Calculated properties

formula & symmetry & system & method & remark & result \\
\hline
zinc-blende InP & No. 216 & Mg–Si complex ($\mathrm{Mg_{In}}$–$\mathrm{Si_{In}}$), charge 0, Cs symmetry, local vibrational mode: the 6th highest of 12 found about its light atoms & r²SCAN & further local modes may be missing; may lie within the host's longitudinal optical band & share of the mode's kinetic energy (on a P 2.51 Å from the defect's Mg, the higher in share of 2 such) 0.05; share of the mode's kinetic energy (on a P 2.51 Å from the defect's Mg, the lower in share of 2 such) 0.05; share of the mode's kinetic energy (on a P 2.32 Å from the defect's Si, the higher in share of 2 such) 0.02; share of the mode's kinetic energy (on a P 2.32 Å from the defect's Si, the lower in share of 2 such) 0.02 \\
ZnTe & No. 216 & Al–vacancy complex ($\mathrm{Al_{Zn}}$–$\mathrm{v_{Zn}}$), charge -1, Cs symmetry, local vibrational mode: the 2nd highest of 3 & r²SCAN & - & share of the mode's kinetic energy (on the defect's Al) 0.88; share of the mode's kinetic energy (on a Te 2.66 Å from the defect's Al) 0.05; share of the mode's kinetic energy (on a Te 2.67 Å from the defect's Al, the higher in share of 2 such) 0.02; share of the mode's kinetic energy (on a Te 2.67 Å from the defect's Al, the lower in share of 2 such) 0.02; angle of the motion from a ⟨100⟩ direction (for the defect's Al) 22 degrees \\
tungstenite (WS$_{2}$) & No. 194 & C–vacancy complex ($\mathrm{C_{S}}$–$\mathrm{v_{W}}$), 2H polytype, at the measured lattice, charge 0, C1 symmetry, local vibrational mode: the 2nd highest of 6, mainly a stretch of S-C & r²SCAN & - & share of the mode's kinetic energy (on the defect's C) 0.83; share of the mode's kinetic energy (on an S 1.79 Å from the defect's C) 0.14; angle of the motion from the c axis (for the defect's C) 53 degrees \\
bixbyite Sc$_{2}$O$_{3}$ & - & Mg–N complex ($\mathrm{Mg_{Sc}}$–$\mathrm{N_{O}}$), charge +1, C1 symmetry, local vibrational mode: the only one, mainly a stretch of O-N & r²SCAN & - & share of the mode's kinetic energy (on the defect's N) 0.55; share of the mode's kinetic energy (on an O 1.41 Å from the defect's N) 0.44; angle of the motion from a ⟨110⟩ direction (for the defect's N) 8 degrees \\